Crystal & Space group & System & Method & Remark & Result & experiment \\
\hline
CoGe₂Ho & #63 & (001) surface, 4.1 Å film & PBEsol & - & net magnetic moment 0.9 μB per atom & - \\
Au₂Mg₃Zn₂ & #65 & - & HSE03 & doubtful & density of states within about 0.4 eV of the Fermi level 0.239 states/eV per atom & - \\
Ag₃Cu & #123 & - & WC & - & volume 16 Å³ per atom & - \\
BLa₂Pd₆ & #164 & (0001) surface, 10.6 Å film & r2SCAN & - & work function 3.6 eV & - \\
Mo₈Ta₂W & #12 & (001) surface, 20.5 Å film & HSE06 & doubtful: it includes the strain energy of another functional's geometry & surface energy 3.7 J/m² & - \\
Bi₃Ga₃Zr₁₀ & #189 & - & PBEsol & - & density of states within about 0.4 eV of the Fermi level 0.654 states/eV per atom & - \\
Pd4Au & Immm & (001) surface, 6.9 Å film & optPBE-vdW & - & density of states within about 0.2 eV of the Fermi level 2.013 states/eV per atom & - \\
AgSTeY & #4 & - & MACE-MPA-0+D3(BJ) (machine-learned potential) & - & bulk modulus 56 GPa & - \\
Ga₄Rh & #114 & - & HSE06 & - & theoretical band gap 0.0 eV & - \\
InSY₃ & #63 & (100) surface, 3.9 Å film & HSE06 & - & work function 2.9 eV & - \\
Pd5S2 & C2/c & (001) surface, 8.0 Å film & HSE06 & doubtful: it includes the strain energy of another functional's geometry & surface energy 0.7 J/m² & - \\
Ag₃Au₄ & #71 & (110) surface, 11.7 Å film & LDA & doubtful: it includes the strain energy of another functional's geometry & surface energy 1.4 J/m² & - \\
Au₂BaMg₂ & #139 & neutral Au self-interstitial, 25-atom cell, from the pure elements & HSE06 & doubtful: it includes the strain energy of another functional's geometry & formation energy 0.8 eV & - \\
ordered CsI₁.₅Br₀.₅ & #8 & - & CAM-B3LYP & - & volume 59 Å³ per atom & - \\
Pt₉Sn₂Zn & #123 & neutral Sn-on-Pt antisite defect (site 4 of 4), 24-atom cell, from the pure elements & r2SCAN+SOC & doubtful: it includes the strain energy of another functional's geometry & formation energy 0.0 eV & - \\
Zn7Al & P-6m2 & - & r2SCAN & - & density of states within about 0.4 eV of the Fermi level 0.216 states/eV per atom & - \\
CNS₂Sc₃Y & #12 & - & PET-OMat-S (machine-learned potential) & - & volume 16 Å³ per atom & - \\
HfMg₃Ni₄ & #123 & (110) surface, 6.5 Å film & r2SCAN & - & mean distance to the nearest neighbour 2.568 Å; distance between the film's outermost nuclei 4.536 Å; shortest distance between two atoms 2.473 Å & - \\
As₄AuBa₂Cu₃ & #115 & - & LDA+SOC & - & density of states within about 0.4 eV of the Fermi level 0.381 states/eV per atom & - \\
FeNb & #221 & - & mBEEF & - & net magnetic moment 0.6 μB per atom & - \\
InAlN2 & Cm & Zn substituting for Al (site 2 of 3), 1 in 8 & HSE06 & - & substitution energy 4.8 eV & - \\
AlIn₃N₈Sc₄ & #160 & neutral missing In atom (site 1 of 3), 48-atom cell & r2SCAN & doubtful: the moment doesn't fit the electron count, so bands are partly filled on this k-mesh & theoretical widest gap near the Fermi level 0.976 eV; theoretical gap between filled and empty levels 0.000 eV & - \\
C₅Ge₃Si₆Sn₂ & #6 & neutral Ge-on-Sn antisite defect (next to 2 C), 32-atom cell, from the pure elements & MACE-MPA-0 (machine-learned potential) & - & formation energy -0.9 eV & - \\
CaMo6Te6 & P-6 & neutral Te interstitial, 26-atom cell & HSE12s & doubtful: a hybrid seldom loses a moment, so this one has probably kept a false state from its start & theoretical gap between filled and empty levels 0.000 eV; net spin moment of the cell 0.000 μB; largest spin moment on one atom 0.882 μB & - \\
wurtz-kesterite CoLi₂S₄Sn & - & Sb at the Co position, 1 in 4 & r2SCAN0 & doubtful & theoretical widest gap near the Fermi level 1.629 eV & undoped CoLi2S4Sn (monoclinic, Pc): band gap = 2.42 eV \\
ReB2-type ruthenium diboride & #194 & (101̄0) surface, 10.0 Å film & PBEsol & - & work function 5.1 eV & - \\
BaCs₂I₄ & #12 & (001) surface, 9.3 Å film & HSE06 & - & ionization potential 6.1 eV & - \\
PdSiZr & #62 & Hf at the Zr position, 1 in 8 & HSE06 & - & theoretical gap between filled and empty levels 0.000 eV & - \\
CoNiPt₂ & #139 & - & r2SCAN+rVV10 & - & net magnetic moment 1.0 μB per atom & - \\
MgP2 & Cmce & Te substituting for P (4-fold site), 1 in 24 & MACE-MPA-0 (machine-learned potential) & - & substitution energy 0.7 eV & - \\
CoFeHfSi₂ & #119 & Au at the Co position, 1 in 5 & r2SCAN & - & density of states within about 0.4 eV of the Fermi level 0.430 states/eV per atom & - \\
CoRuSi₂Ta₂ & #166 & neutral Ru self-interstitial, 24-atom cell, from the pure elements & MACE-MPA-0 (machine-learned potential) & - & formation energy -1.2 eV & - \\